Computed values

Within RPBE, Rh2Si [Pnma] (Co2Si-type structure, axes b < a < c, in tension along [001], other stresses relaxed) is found to have a true stress in tension at 13.8% strain of 9.52 GPa, a true stress in tension at 15% strain of 9.59 GPa, a true stress in tension at 17.5% strain of 9.80 GPa, a true stress in tension at 20% strain of 9.83 GPa, a true stress in tension at 22.5% strain of 9.67 GPa and a true stress in tension at 25% strain of 9.34 GPa.

cubic NbN [Fm-3m, no. 225] (uniaxial tension along [111] superimposed on a constant hydrostatic pressure of 8 GPa, other stress components relaxed, stress and strain relative to the hydrostatic state) was studied in PBEsol (remark: in r2SCAN the structure is unstable, or nearly so, even before it's strained), where its true stress in tension at 27.5% strain equals 68.6 GPa, its true stress in tension at 30% strain equals 75.9 GPa, its true stress in tension at 32.5% strain equals 83.1 GPa, its true stress in tension at 35% strain equals 89.9 GPa, its true stress in tension at 37.5% strain equals 96.1 GPa and its true stress in tension at 40% strain equals 101.3 GPa.

A periodically ordered alloy containing 1 Co_Ru per 16 Ru lattice sites in Ru [P63/mmc, no. 194] (electrically neutral P-6m2 cell of Ru15Co, tensile test along [0001], fully relaxed apart from the imposed strain) was studied in RPBE (remark: may be of another magnetic state), where its true stress in tension at 1% strain equals 4.98 GPa, its true stress in tension at 2.5% strain equals 12.0 GPa, its true stress in tension at 5% strain equals 22.4 GPa, its true stress in tension at 7.5% strain equals 30.9 GPa, its true stress in tension at 8.8% strain equals 33.9 GPa and its true stress in tension at 9.4% strain equals 34.9 GPa.

rhombohedral GeTe [R3m, no. 160] (polar rhombohedral phase, tension in the [2-1-10] direction, other stresses zero) was studied in r²SCAN (remark: past the first instability in r2SCAN), where its true stress in tension at 20% strain equals 8.04 GPa, its true stress in tension at 22.5% strain equals 7.93 GPa, its true stress in tension at 25% strain equals 7.82 GPa and its true stress in tension at 27.5% strain equals 7.47 GPa.

tetragonal VAl3 [I4/mmm, no. 139] (D0₂₂, [001] uniaxial-stress tension (transverse and shear stresses zero)) was studied in RPBE, where its true stress in tension at 1% strain equals 2.33 GPa, its true stress in tension at 2.5% strain equals 5.66 GPa, its true stress in tension at 5% strain equals 10.7 GPa, its true stress in tension at 7.5% strain equals 15.0 GPa, its true stress in tension at 10% strain equals 18.6 GPa and its true stress in tension at 12.5% strain equals 21.6 GPa.

Within RPBE, CdS [P63mc] (wurtzite structure, in tension along [10-10], other stresses relaxed) is found to have a true stress in tension at 15% strain of 6.39 GPa, a true stress in tension at 15.7% strain of 6.41 GPa, a true stress in tension at 16.2% strain of 6.36 GPa, a true stress in tension at 16.9% strain of 6.22 GPa and a true stress in tension at 17.5% strain of 5.48 GPa.

CuBe [Pm-3m] (in tension along [111], other stresses relaxed) was studied in PBEsol (remark: past the first instability in r2SCAN), where its true stress in tension at 27.5% strain equals 26.8 GPa and its true stress in tension at 30% strain equals 26.1 GPa.

cubic CoAl [Pm-3m, no. 221] (uniaxial tension along [100] superimposed on a constant hydrostatic pressure of 4 GPa, other stress components relaxed, stress and strain relative to the hydrostatic state) was studied in RPBE (remark: past the first instability in r2SCAN), where its true stress in tension at 27.5% strain equals 21.8 GPa, its true stress in tension at 30% strain equals 23.9 GPa, its true stress in tension at 32.5% strain equals 26.3 GPa, its true stress in tension at 35% strain equals 28.9 GPa, its true stress in tension at 37.5% strain equals 31.5 GPa and its true stress in tension at 40% strain equals 33.9 GPa.

hexagonal Os [P63/mmc, no. 194] (under uniaxial tension along [2-1-10], all other stress components relaxed) was studied in r²SCAN, where its true stress in tension at 13.8% strain equals 39.8 GPa and its true stress in tension at 15% strain equals 37.8 GPa.

Within PBEsol, cubic MgAl2O4 [Fd-3m, no. 227] (spinel lattice, stretched along [100], with transverse and shear stresses relaxed) is found to have a true stress in tension at 15% strain of 21.9 GPa.

Within RPBE, a periodically ordered alloy containing 1 Bi_Mo per 16 Mo lattice sites in Mo [Im-3m, no. 229] (charge-neutral Mo15Bi cell with Pm-3m symmetry, uniaxial tensile loading along [100], all other stress components relaxed to zero) is found to have a true stress in tension at 1% strain of 2.65 GPa, a true stress in tension at 2.5% strain of 6.27 GPa, a true stress in tension at 5% strain of 11.4 GPa, a true stress in tension at 7.5% strain of 15.4 GPa, a true stress in tension at 10% strain of 17.8 GPa and a true stress in tension at 12.5% strain of 18.8 GPa.

Within PBEsol, hexagonal ZnO [P63mc, no. 186] (WZ structure, constant hydrostatic P = 4 GPa, tension ∥ [0001], other σij relaxed, σ and ε referenced to the hydrostatic state at P) is found to have a true stress in tension at 1% strain of 1.39 GPa, a true stress in tension at 2.5% strain of 3.71 GPa, a true stress in tension at 5% strain of 7.99 GPa, a true stress in tension at 7.5% strain of 12.8 GPa, a true stress in tension at 10% strain of 17.9 GPa and a true stress in tension at 12.5% strain of 23.1 GPa.

Within RPBE, orthorhombic HfSi2 [Cmcm, no. 63] (C49 structure, axes c < a < b, in tension along [001], other stresses relaxed) (remark: past the first instability in r2SCAN) is found to have a true stress in tension at 25% strain of 3.03 GPa.

cubic AlN [F-43m, no. 216] (under uniaxial tension along [100], all other stress components relaxed) was studied in RPBE (remark: past the first instability in r2SCAN), where its true stress in tension at 37.5% strain equals 80.4 GPa, its true stress in tension at 40% strain equals 81.9 GPa, its true stress in tension at 42.5% strain equals 82.8 GPa, its true stress in tension at 45% strain equals 83.0 GPa, its true stress in tension at 47.5% strain equals 82.4 GPa and its true stress in tension at 50% strain equals 80.8 GPa.

cubic Ni [Fm-3m, no. 225] (under uniaxial tension along [211], all other stress components relaxed) was studied in PBEsol (remark: past the first instability in PBEsol), where its true stress in tension at 10% strain equals 20.9 GPa, its true stress in tension at 12.5% strain equals 23.6 GPa, its true stress in tension at 15% strain equals 25.3 GPa, its true stress in tension at 17.5% strain equals 26.1 GPa, its true stress in tension at 20% strain equals 26.2 GPa and its true stress in tension at 22.5% strain equals 25.6 GPa.

Within PBEsol, cubic Al3Sc [Pm-3m, no. 221] (L1_2 structure, at 4 GPa hydrostatic pressure, uniaxial tension along [111], other stresses relaxed, stress and strain measured from the pressurized state) (remark: past the first instability in r2SCAN) is found to have a true stress in tension at 32.5% strain of 20.6 GPa, a true stress in tension at 35% strain of 20.3 GPa and a true stress in tension at 37.5% strain of 20.0 GPa.

Within r²SCAN, orthorhombic TiSi2 [Cmcm, no. 63] (C49 structure, axes a < c < b, uniaxial tension along [010], other stresses relaxed) is found to have a true stress in tension at 26.2% strain of 21.4 GPa and a true stress in tension at 27.5% strain of 20.3 GPa.

Within RPBE, tetragonal TiO2 [I41/amd, no. 141] (anatase, uniaxial-stress tensile loading along [110]) (remark: past the first instability in r2SCAN) is found to have a true stress in tension at 37.5% strain of 37.6 GPa, a true stress in tension at 40% strain of 37.8 GPa, a true stress in tension at 42.5% strain of 37.7 GPa, a true stress in tension at 45% strain of 37.4 GPa and a true stress in tension at 47.5% strain of 36.9 GPa.

Within PBEsol, a periodically ordered alloy containing 1 Ir_W per 16 W lattice sites in W [Im-3m, no. 229] (charge-neutral W15Ir cell with Pm-3m symmetry, uniaxial tensile loading along [100], all other stress components relaxed to zero) is found to have a true stress in tension at 12.5% strain of 22.9 GPa, a true stress in tension at 13.8% strain of 22.4 GPa and a true stress in tension at 15% strain of 21.1 GPa.

LiTaO3 [R3c] (LiNbO3-type structure, in tension along [10-11], other stresses relaxed) was studied in PBEsol (remark: past the first instability in r2SCAN), where its true stress in tension at 10% strain equals 12.2 GPa.

Within RPBE, hexagonal SiC [P63mc, no. 186] (wurtzite, uniaxial tension along [2-1-10], all other stress components relaxed) is found to have a true stress in tension at 15% strain of 45.9 GPa, a true stress in tension at 17.5% strain of 49.5 GPa, a true stress in tension at 20% strain of 52.2 GPa, a true stress in tension at 22.5% strain of 54.0 GPa, a true stress in tension at 25% strain of 55.2 GPa and a true stress in tension at 27.5% strain of 55.4 GPa.

cubic CoSi [P213, no. 198] (B20 structure, tension along [100], transverse stresses relaxed) was studied in r²SCAN, where its true stress in tension at 15% strain equals 22.5 GPa, its true stress in tension at 17.5% strain equals 23.4 GPa, its true stress in tension at 20% strain equals 24.1 GPa, its true stress in tension at 22.5% strain equals 24.7 GPa, its true stress in tension at 25% strain equals 24.7 GPa and its true stress in tension at 27.5% strain equals 24.5 GPa.

cubic ZnTe [F-43m, no. 216] (under uniaxial tension along [100], all other stress components relaxed) was studied in RPBE (remark: past the first instability in r2SCAN), where its true stress in tension at 30% strain equals 11.5 GPa, its true stress in tension at 32.5% strain equals 12.0 GPa, its true stress in tension at 35% strain equals 12.4 GPa, its true stress in tension at 37.5% strain equals 12.7 GPa, its true stress in tension at 40% strain equals 12.9 GPa and its true stress in tension at 42.5% strain equals 12.9 GPa.

orthorhombic Si2N2O [Cmc21, no. 36] (sinoite-type, axes ordered c < b < a, [100] uniaxial tension, transverse and shear stresses relaxed) was studied in RPBE (remark: past the first instability in r2SCAN), where its true stress in tension at 30% strain equals 62.8 GPa, its true stress in tension at 31.7% strain equals 63.6 GPa, its true stress in tension at 32.5% strain equals 63.7 GPa and its true stress in tension at 33.1% strain equals 63.2 GPa.